Calculated properties

## a-Al2O3 with an OH site density of 7.2 sites/nm², reaction O-H* + HfCp2Me2 → O-Hf(C5H5)Me2* + CpH (HfCp2Me2 = bis(cyclopentadienyl)dimethylhafnium), cell footprint 1.11 nm², gas pressure set to 10 Pa
transition-state theory on optB88-vdW//r2SCAN+rVV10 results
remark: r2SCAN+rVV10 missed its lab check on sticking probabilities; a lower path may exist; includes a surface proton's move; one patch of a glass that a learned potential made; the slab has a lower form; with estimated vibrations
log10 of the net rate per site in s⁻¹, ignoring competing reactions (150 °C): 1.9
log10 of the net rate per site in s⁻¹, ignoring competing reactions (250 °C): 1.0
log10 of the net rate per site in s⁻¹, ignoring competing reactions (350 °C): 0.4
log10 of the net rate per site in s⁻¹, ignoring competing reactions (450 °C): 0.0